First-principles data

Q: What does transition-state theory on ωB97M-V//r2SCAN+rVV10 with a CCSD(T) cluster correction give for the reaction Si3H8(g) + H* → SiH3* + Si2H6(g) (exchange with a surface group; the molecule's Si atom gives one of its own H atoms to the leaving group, and takes the surface's) at a surface Si atom that is rebonded to a step on Si(001)-(2×1):H with rebonded SB steps (4.73 nm² slab cell) (remark: not checked against measurements; a lower path may exist)?
A: The log10(rate/s⁻¹) per free site from the gas at 1 Torr, 400 °C is -10.2, the log10(rate/s⁻¹) per free site from the gas at 1 Torr, 600 °C is -7.5, the log10(rate/s⁻¹) per free site from the gas at 1 Torr, 800 °C is -5.8, the log10(rate/s⁻¹) per free site from the gas at 1 Torr, 1000 °C is -4.6, the log10 of the surface reaction rate constant in s⁻¹, starting from the adsorbed state, at 400 °C is -2.4 and the log10 of the surface reaction rate constant in s⁻¹, starting from the adsorbed state, at 600 °C is 1.0.